Simulation summary

MVS run on AuSbTe2 in Cmmm, neutral Sb-on-Te antisite, 32-atom cell finished: DOS within ~0.4 eV of E_F = 0.403 states/eV per atom